gas-phase dissociation SeCl(OiPr)⁺ → Se(OiPr)⁺ + Cl by ωB97M-V//ωB97X-D3(BJ) (remark: not checked against measurements; the ion is at best metastable) → 0 K dissociation energy 2.58 eV
the gas-phase dissociation SiHI2⁺ → SiI2⁺ + H by ωB97M-V//ωB97X-D3(BJ) (remark: not checked against measurements) → 0 K dissociation energy 3.42 eV
the gas-phase dissociation GeH(GeH3)⁺ → GeH + GeH3⁺ by ωB97M-V//ωB97X-D3(BJ) (remark: not checked against measurements) → 0 K dissociation energy 2.01 eV
the gas-phase dissociation Si2H5⁺ → SiH2⁺ + SiH3 by ωB97M-V//ωB97X-D3(BJ) (remark: not checked against measurements) → 0 K dissociation energy 3.85 eV